Computed values

formula, symmetry, case, functional, remark, result
TaWMoSi6, Fmm2, -, r2SCAN, -, N(E) within ~0.2 eV of E_F 0.262 states/eV per atom
SrAgO2, C2/m, "+2.4% uniaxial strain along [001], other dimensions held", r²SCAN+D3(BJ), -, lowest zone-centre optic mode frequency (negative when imaginary) 63.19 cm-1
CaYRh2, No. 123, -, r2SCAN, -, ħω_p (directional average) 5.750 eV; intraband plasma frequency ω_p (E ∥ ab) 5.823 eV; intraband plasma energy for polarisation parallel to the c axis 5.602 eV; direction-averaged ρλ 12.90 10⁻¹⁶ Ω m²; basal-plane ρλ 12.55 10⁻¹⁶ Ω m²; ρλ along the c-axis 13.69 10⁻¹⁶ Ω m²
LiFeI4, I-4, -, HISS, not the ground state, elastic modulus C33 8.63 GPa; elastic modulus C44 4.16 GPa; largest atomic spin magnetic moment 4.015 μ_B; Hill-averaged Poisson ratio 0.230; longitudinal sound velocity v_l (polycrystalline) 1.395 km/s; transverse sound velocity v_t of the polycrystalline aggregate 0.826 km/s